DFT-r2SCAN gives monoclinic Ga2S3 [Cc] a magnetic moment of 0.00 μB per atom.
DFT-r2SCAN gives Er3Ni7Be2 [R-3m] (remark: 4f moments left out) a magnetic moment of 0.00 μB per atom.
DFT-r2SCAN predicts that KTaB2O6 [Pmn21] has a magnetic moment of 0.00 μB per atom.
r2SCAN+rVV10 predicts that LaPd₃Se₄ [Pm3̄n, cubic] has a magnetic moment of 0.00 μB per atom.
r2SCAN+rVV10 predicts that Hg₈Zn₃MnSe₁₂ [P1, triclinic] has a magnetic moment of 0.00 μB per atom.
DFT-r2SCAN gives Sc6CoTe2 [P-62m] a magnetic moment of 0.00 μB per atom.
DFT-r2SCAN gives Ba₂Cu₃ [Cmcm, orthorhombic] a magnetic moment of 0.00 μB per atom.
HSEsol predicts that Ga7Al8SiSb16 [P1] has a magnetic moment of 0.00 μB per atom.
DFT-r2SCAN gives BaNiAl4 [Pmma] a magnetic moment of 0.00 μB per atom.
DFT-r2SCAN predicts that Sr₅Ag₂ [C2/c, monoclinic] has a magnetic moment of 0.03 μB per atom.
r2SCAN+rVV10 gives gallium(III) telluride [Cc, monoclinic] a magnetic moment of 0.00 μB per atom.
r2SCAN+D4 gives W₂O₃I₄ [C2/m, monoclinic] (remark: the magnetic order is undecided) a magnetic moment of 0.03 μB per atom.
DFT-r2SCAN gives Zr₄In₃C₆ [P6₃/mmc, hexagonal] a magnetic moment of 0.00 μB per atom.
r2SCAN+rVV10 predicts that AgBi₁₁In₂₀Se₄₈ [P1, triclinic] has a magnetic moment of 0.00 μB per atom.
DFT-r2SCAN predicts that Mn₃Fe₂ [R3̄m, rhombohedral] (remark: the magnetic order is undecided) has a magnetic moment of 0.00 μB per atom.
DFT-PBEsol predicts that fcc copper has a magnetic moment of 0.00 μB per atom.
DFT-r2SCAN predicts that HfNi₆Ge₄ [P6̄m2, hexagonal] has a magnetic moment of 0.00 μB per atom.
r2SCAN+rVV10 predicts that BaMgGe [P4/nmm, tetragonal] has a magnetic moment of 0.00 μB per atom.
DFT-r2SCAN gives AgInSnS₄ [Imma, orthorhombic] a magnetic moment of 0.00 μB per atom.
r2SCAN+rVV10 predicts that InGaSnO₅ [P2/m, monoclinic] has a magnetic moment of 0.00 μB per atom.
r2SCAN+rVV10 gives Cr₅Se₈ [C2/m, monoclinic] a magnetic moment of 1.08 μB per atom.
DFT-HSE06 gives Li₂CeN₂ [P3̄m1, trigonal] a magnetic moment of 0.00 μB per atom.
r2SCAN+rVV10 gives La₄Bi₂Te [I4̄2d, tetragonal] a magnetic moment of 0.00 μB per atom.
r2SCAN+rVV10 predicts that CuHg₂BTe₄ [I4̄, tetragonal] has a magnetic moment of 0.00 μB per atom.
DFT-r2SCAN predicts that W₅Mo [Cmmm, orthorhombic] has a magnetic moment of 0.00 μB per atom.
r2SCAN+rVV10 predicts that Ag18Bi5HfSe18 [P1] has a magnetic moment of 0.00 μB per atom.
DFT-r2SCAN predicts that Ru2Pt [R-3m] has a magnetic moment of 0.00 μB per atom.
DFT-r2SCAN gives V6RuGa [P4/mmm] (remark: the magnetic order is undecided) a magnetic moment of 0.03 μB per atom.
r2SCANh predicts that Y₁₈Cu₆GeSi₅S₄₂ [R3, rhombohedral] has a magnetic moment of 0.00 μB per atom.
DFT-r2SCAN predicts that Na2O [Fm-3m] has a magnetic moment of 0.00 μB per atom.
DFT-r2SCAN predicts that TiPtSi [Pnma, orthorhombic] has a magnetic moment of 0.00 μB per atom.
DFT-HSE06 predicts that Ag₂HgSnSeS₃ [P1, triclinic] has a magnetic moment of 0.00 μB per atom.